Simulation summary

| compound | case | theory | electronic energy of the S = 3/2 state relative to the S = 1/2 state [eV] |
|---|---|---|---|
| gaseous Ru(C2H4)⁻ | doublet, anion of: (ethylene)ruthenium | r2SCAN-D4//ωB97X-D3(BJ) | 0.17 |
| gaseous Mo(NtBu)F2⁻ | doublet, anion of: (tert-butylimido)difluoromolybdenum | r2SCAN-D4//ωB97X-D3(BJ) | 0.26 |